First-principles data

When SiH3Cl* scission to SiH3* + Cl* on Si-terminated RhSi (011) (MnP structure type, axis convention b < a < c) precovered by 10.1 F nm⁻² (1.58 nm² surface supercell) is calculated with rev-vdW-DF2 (remark: the layer has a lower arrangement that the search missed; the barrier may be too high, as the path starts above the reactants' lowest state; the surface itself rearranges; counts from the reactant's rearranged layer; the top may be too high, as its layer is in a higher form than the reactant's; may include a further rebuilding of the surface; a lower path, on which other bonds change too, may exist; DFT didn't follow the whole path), the dTS(Si-Cl), breaking bond is 2.54 Å, the ν‡ (magnitude of the imaginary frequency, fixed slab) is 273 1/cm, the q_ads(TS), net Bader charge is -0.02 e and the ΔZPE‡ (forward) is -0.05 eV.

We ran rev-vdW-DF2 on Si2Cl6* ⟶ SiCl2SiCl3* + Cl* on a 10.2 nm⁻² P-precovered, Si-terminated IrSi(011) surface (b < a < c) (1.57 nm² surface supercell) (remark: the saddle has no imaginary mode on a rigid slab; DFT didn't follow the whole path) and found that its dTS(Si-Cl), breaking bond is 3.04 Å, its q_ads(TS), net Bader charge is -0.14 e and its ΔZPE‡ (forward) is -0.02 eV.

When the reaction SiHCl3* → SiHCl2* + Cl* on Ni/Si-terminated NiSi(111) precovered with 1.9 dmap per nm² (1.54 nm² cell, dmap: 1-dimethylamino-2-propoxide) is calculated with rev-vdW-DF2 (remark: the layer has a lower arrangement that the search missed; the saddle is mainly another motion than the bond's breaking), the dTS(Si-Cl), breaking bond is 2.06 Å, the ν‡ (magnitude of the imaginary frequency, fixed slab) is 91 1/cm, the q_ads(TS), net Bader charge is -0.17 e and the ΔZPE‡ (forward) is -0.04 eV.

We ran rev-vdW-DF2 on SiCl2I* → SiClI* + Cl* on the Sc/Si-terminated ScSi(010) surface (lattice constants c < a < b) and found that its dTS(Si-Cl), breaking bond is 2.77 Å, its ν‡ (magnitude of the imaginary frequency, fixed slab) is 99 1/cm, its q_ads(TS), net Bader charge is -1.25 e and its ΔZPE‡ (forward) is -0.01 eV.

We ran rev-vdW-DF2 on the reaction SiH2Cl2* → SiH2Cl* + Cl* on Ru/Si-terminated CsCl-type RuSi(110) precovered with 14.4 Si per nm² (0.97 nm² cell) and found that its dTS(Si-Cl), breaking bond is 2.32 Å, its ν‡ (magnitude of the imaginary frequency, fixed slab) is 123 1/cm, its q_ads(TS), net Bader charge is -0.39 e and its ΔZPE‡ (forward) is -0.03 eV.

When the dissociation of adsorbed cyclo[C(CH3)(SiCl3)CHCHCHCH] into adsorbed cyclo[C(CH3)(SiCl2)CHCHCHCH] and adsorbed Cl on the Si-terminated (210) surface of HfSi (cell axes ordered b < c < a) is calculated with rev-vdW-DF2, the dTS(Si-Cl), breaking bond is 2.71 Å, the ν‡ (magnitude of the imaginary frequency, fixed slab) is 106 1/cm, the q_ads(TS), net Bader charge is -1.53 e and the ΔZPE‡ (forward) is -0.04 eV.